Computed values

With r2SCAN+rVV10, we obtain for P-doped 2H-WSe2 (P63/mmc) with 1.56% of Se sites substituted (5.0×10²⁰ cm⁻³) (bulk layered crystal, periodic array of neutral dopants, at the undoped r2SCAN+rVV10 lattice, site symmetry 3m) (remark: not checked against measurements) a mean nearest-neighbour distance of phosphorus of 2.422 angstrom, a displacement of the P atom from its ideal lattice site of 0.13 angstrom and an avg. NN bond length of the replaced host atom (undoped) of 2.533 angstrom. Calculations on SiGe (F-43m) with P on 0.926% of the Ge sites (2.2×10²⁰ cm⁻³) (ordered alloy, periodic array of neutral dopants, at the undoped r2SCAN lattice, site symmetry -43m) with r2SCAN (remark: not checked against measurements) yield a mean nearest-neighbour distance of phosphorus of 2.355 angstrom, a displacement of the P atom from its ideal lattice site of 0.00 angstrom and an avg. NN bond length of the replaced host atom (undoped) of 2.402 angstrom. Calculations on P-doped SiGe (F-43m, 3.7×10²⁰ cm⁻³, 1.56% of Si sites substituted) (long-range-ordered alloy, periodic impurities in the neutral charge state, lattice vectors from r2SCAN before doping, defect point group -43m) with r2SCAN (remark: not checked against measurements) yield a mean nearest-neighbour distance of phosphorus of 2.419 angstrom, a displacement of the P atom from its ideal lattice site of 0.00 angstrom and an avg. NN bond length of the replaced host atom (undoped) of 2.402 angstrom. With r2SCAN, we obtain for Si3Ge (P-4m2) doped with 7.5×10²⁰ cm⁻³ phosphorus (6.25% of the Ge sites) (long-range-ordered alloy, periodic impurities in the neutral charge state, lattice vectors from r2SCAN before doping, defect point group -42m) (remark: not checked against measurements) a mean nearest-neighbour distance of phosphorus of 2.351 angstrom, a displacement of the P atom from its ideal lattice site of 0.00 angstrom and an avg. NN bond length of the replaced host atom (undoped) of 2.396 angstrom. Calculations on 2H-MoTe2 (P63/mmc) with P on 2.08% of the Te sites (5.4×10²⁰ cm⁻³) (bulk layered crystal, periodic array of neutral dopants, at the undoped r2SCAN+rVV10 lattice, site symmetry 3m) with r2SCAN+rVV10 (remark: not checked against measurements) yield a mean nearest-neighbour distance of phosphorus of 2.396 angstrom, a displacement of the P atom from its ideal lattice site of 0.43 angstrom, a total spin moment per impurity of 0.94 μ_B and an avg. NN bond length of the replaced host atom (undoped) of 2.722 angstrom. With r2SCAN, we obtain for 3C-SiC (F-43m) with P on 1.56% of the C sites (7.6×10²⁰ cm⁻³) (periodic array of neutral dopants, at the undoped r2SCAN lattice, site symmetry -43m) (remark: not checked against measurements) a mean nearest-neighbour distance of phosphorus of 2.142 angstrom, a displacement of the P atom from its ideal lattice site of 0.00 angstrom and an avg. NN bond length of the replaced host atom (undoped) of 1.887 angstrom. With r2SCAN, we obtain for 3C-SiC (F-43m) with P on 6.25% of the Si sites (3.0×10²¹ cm⁻³) (periodic array of neutral dopants, at the undoped r2SCAN lattice, site symmetry -43m) (remark: not checked against measurements) a mean nearest-neighbour distance of phosphorus of 1.826 angstrom, a displacement of the P atom from its ideal lattice site of 0.00 angstrom and an avg. NN bond length of the replaced host atom (undoped) of 1.887 angstrom.